Simulation summary

Formula	Space group	Theory	Remark	HgPo–HgTe mixing energy (Fm-3m endmembers as reference) [meV atom⁻¹]
Hg<sub>4</sub>PoTe<sub>3</sub>	Pm-3m, cubic	SCAN	doubtful: it includes the strain energy of another functional's geometry	3.859
Hg2PoTe	P4/mmm	PBEsol+SOC	doubtful: it includes the strain energy of another functional's geometry	11.48